Calculated properties

## wurtzite cadmium(II) sulfide (P63mc), boron dopant on a sulfur site
r²SCAN+rVV10 results
nearest-neighbour B–S distance, charge state +3: 1.84 Å
distance of the B atom from the lattice site, charge +3: 2.74 Å
nearest-neighbour B–S distance, charge state +1: 1.83 Å
distance of the B atom from the lattice site, charge +1: 2.93 Å